K2CuAuCl6 (space group I4/mmm), biaxially strained by +1.5% in the (001) plane; r2SCAN; mean atomic volume: 26 Å³ per atom
Tl2SbBi (space group P-4m2); PET-OMAD-S (machine-learned potential); C44: 16.44 GPa; Poisson's ratio ν_H in the Hill approximation: 0.340; polycrystalline longitudinal sound velocity: 2.480 km/s; S-wave velocity of the polycrystalline material: 1.220 km/s; Θ_D (elastic): 121.1 K
SnGeTe2 (space group P4/mmm); LDA; C44: 23.67 GPa; Poisson's ratio ν_H in the Hill approximation: 0.207; polycrystalline longitudinal sound velocity: 3.984 km/s; S-wave velocity of the polycrystalline material: 2.422 km/s; Θ_D (elastic): 262.2 K
Mg2ZnSb2 (space group Ibam); PBEsol; enthalpy of formation: -0.2 eV atom⁻¹
CsCl-type CoSi, +1% [111] uniaxial strain; PBEsol; net magnetization: 0.2 Bohr magnetons per atom
C5H10N2O5 (space group C2/c), at a pressure of 1 GPa; evGW0@r2SCAN; calculated E_g: 8.6 eV
Ga3Se2S (space group P3m1); PET-OMat-S+D3(BJ) (machine-learned potential); frequency of the lowest Γ-point optical mode (negative values denote imaginary frequencies): 16.33 cm-1
Mo2CrRuN4 (space group P-3m1); HSE06; DOS near E_F (about ±0.2 eV): 0.481 states/eV per atom